First-principles data

crystal & system & method & remark & stable charge state at the VBM of amorphous La2O3 [e] & equilibrium charge state at EF = EC in a-La2O3 [e] \\
\hline
V_O with added H near the a-La2O3/a-SiO2 interface & 1.8 Å into the amorphous La2O3 from interface 1 & HISS & one site in one model; shallow levels aren't counted; the passivant doesn't stay bonded at the defect; includes a wider rearrangement of the stack & 3 & -1 \\